| crystal | space group | case | method | remark | result |
|---|---|---|---|---|---|
| post-reaction complex for the gas-phase ligand metathesis RhCl(CO)$_2$ + AlH$_3$ → RhH(CO)$_2$ + AlH$_2$Cl | - | singlet | ωB97X-D3(BJ) | - | r(Al–Cl) for the bond made in the reaction 2.10 Å; Mayer bond order for the aluminum–chlorine bond established in the course of the reaction 1.15 |
| Pb$_3$NiLu$_5$ | P6$_3$/mcm, #193 | r2SCAN structure | PBEsol + Boltzmann transport with a constant relaxation time | the same calculation in r2SCAN missed its lab check on Hall coefficients for a constant mean free path | normal Hall coefficient at 295 K (low field along a, negative for n-type conduction) -5.95 ×10⁻¹⁰ m³/C; low-field ordinary Hall coeff. (295 K, B ∥ c, n-type negative) -5.72 ×10⁻¹⁰ m³/C; directional mean of the ordinary Hall coefficient for ω$_{cτ}$ ≪ 1 at 295 K (R$_H$ < 0 for electrons) -5.88 ×10⁻¹⁰ m³/C |
| AlH3(N(CH3)3) adsorbed on Al-terminated θ-CuAl2(001) precovered with 1.1 dmap per nm² | - | 1.83 nm² cell, dmap: 1-dimethylamino-2-propoxide | rev-vdW-DF2 | this method missed its lab check on clean surfaces; the surface itself rearranges; the clean surface's cell may differ in width | shift in adsorption energy vs. the clean surface (positive if weaker) 0.14 eV |
| thermal ALD growth of Al$_3$Ta on aluminum-terminated Al$_3$Ta(110) from cyclopentadienyltantalum tetracarbonyl followed by AlH(CH$_3$)$_2$ | - | doses: 10 Pa for 2 s then 100 Pa for 10 s, with 5 s purges | a mean-field microkinetic model on r2SCAN+rVV10//rev-vdW-DF2 (worse than guessing on published processes) | this model missed its lab check; the model has no sink for the precursor's carbon, so any that stays limits growth; no growth of Al3Ta, with solid C favoured; that may be false, as this functional puts deposition too far uphill | net Al growth per cycle at 100 °C 0.00 atoms/nm²; net Ta growth per cycle at 100 °C 0.00 atoms/nm² |
| the reaction C2H4* → 2 CH2* on Si/Ti-terminated Ti5Si3(0001) | - | - | rev-vdW-DF2 | not checked against measurements; the program warned about an electronic state | reaction energy relative to isolated adsorbed species, without coadsorbate interactions -0.51 eV |
| reaction Ru(C2H5)Cp(CO)2* → Ru(C2H4)Cp(CO)2* + H* on Ru(0001) precovered with 10.1 O per nm² | - | 1.59 nm² cell | optB88-vdW//rev-vdW-DF2 | the same calculation in rev-vdW-DF2 missed its lab check on clean surfaces' barriers; it binds differently on the clean surface | difference in gas-referenced transition-state energy between the covered and clean surfaces (covered − clean) 1.34 eV |
| diamond cubic Si | Fd-3m | interstitial F, charge -1, no free-carrier scattering, 1e20 defects/cm³, 300 K, relaxation-time approximation | HSE06 (partly with r2SCAN force constants) + T-matrix and Boltzmann transport | the same calculation in r2SCAN missed its lab check on dopants that give free carriers | cut-off frequency below which phonon modes account for 50% of the lattice heat conduction 1.7 THz; mean free path below which phonons carry 50% of the heat 1800 nm |
| (CH3)2NNH2 adsorbed on Rh(111) precovered with 7.9 NH per nm² | - | 1.01 nm² cell | RPBE//rev-vdW-DF2 | the same calculation in rev-vdW-DF2 missed its lab check on clean surfaces; it binds differently on the clean surface | shift in adsorption energy vs. the clean surface (positive if weaker) 0.40 eV |
| Ni2GeP | Pbcm | r2SCAN structure, axes c < b < a | LAK + Boltzmann transport with a constant relaxation time | the same calculation in r2SCAN missed its lab check on Hall coefficients for a constant mean free path | normal Hall coefficient at 295 K (low field along a, negative for n-type conduction) 0.823 ×10⁻¹⁰ m³/C; ordinary Hall effect (OHE) coefficient in a weak b-axis magnetic field at 295 K (negative for electrons) 0.167 ×10⁻¹⁰ m³/C; low-field ordinary Hall coeff. (295 K, B ∥ c, n-type negative) -1.30 ×10⁻¹⁰ m³/C; directional mean of the ordinary Hall coefficient for ω$_{cτ}$ ≪ 1 at 295 K (R$_H$ < 0 for electrons) -0.104 ×10⁻¹⁰ m³/C |
| Σ = 33 (554) STGB (misorientation axis [1-10]) in bcc niobium | - | - | RPBE | the same calculation in r2SCAN missed its lab check | grain boundary energy 1.202 J m⁻² |
| YPt2 | Fd-3m | r2SCAN structure | LAK | - | ⟨v$_F$⟩ 5.10 ×10⁵ m/s |
| Σ67 (337)[1-10] symmetric tilt grain boundary in rock-salt ZrN | - | - | DFT-PBEsol | not checked against measurements; a lower structure may exist; may depend on the cell's size | W$_{sep}$ (work of separation) 2.80 J m⁻² |
| a-SiOₓ (x = 1.75, Si$_{40}$O$_{70}$ model) | - | reaction Si-Si + HF → Si-F + H-Si of one molecule with one Si-Si bond, at one 2.29 Å bond picked for a low transition state, with the attacked Si bonded to 3 O and 1 Si, and the leaving Si to 3 O and 1 Si at angles of 100°, 109° and 120° to the bond | r2SCAN+rVV10 | this method missed its lab check on reaction energies; the glass is a bond-switching model | ΔE$_r$ with respect to the isolated gas molecule and the empty glass host (exothermic if < 0) -1.21 eV |
| amorphous In-Ga-Zn oxide (In:Ga:Zn = 1:1:4) | - | O atom (bonded to 1 Ga and 3 Zn; 3.85 Å from the defect) at an O vacancy (charge 0; the missing O was bonded to 1 In, 1 Ga and 1 Zn; nearest metals In at 1.9 Å, Zn at 2.0 Å, Ga at 2.0 Å, Zn at 3.2 Å and Zn at 3.3 Å) | DFT-r2SCAN | such values missed their lab check; a learned potential made the glass; it may ionize in a larger cell | ¹⁷O quadrupole coupling C_Q (eQV_zz/h) 1.35 MHz; electric field gradient asymmetry parameter 0.86 |
| La,Ga-codoped t-Hf$_{0.5}$Zr$_{0.5}$O$_2$ (P42/nmc) with 3.12% La and 3.12% Ga on the cation sublattice and 1.56% of O sites vacant for charge compensation | - | stress-free, one quasi-random Hf15Zr15LaGaO63 cell | DFT-PBEsol | not checked against measurements; the tetragonal cell is distorted, and is tetragonal only on average; the cell is held, and may deform if free | mean electronic dielectric constant 5.30 |
| non-crystalline SiO$_2$ with 4.1 surface OH groups per square nanometer | - | reaction [C2H3O2]* + Mo(NtBu)2(NMe2)2 → NMe2* + [C2H3O2]Mo(NtBu)2(NMe2) (Mo(NtBu)2(NMe2)2 = bis(tert-butylimido)bis(dimethylamido)molybdenum) at a full inhibitor layer of acetic acid (bound by AcOH + OH* → C2H3O2* + H2O; 3.4 per nm²), less one molecule per cell,, 1.45 nm² cell | ωB97M-V//r2SCAN+rVV10 | not checked against measurements; one patch of a glass that a learned potential made; the separated products may be too high; the slab has a lower form | E(separated products) − E(separated reactants) 0.01 eV |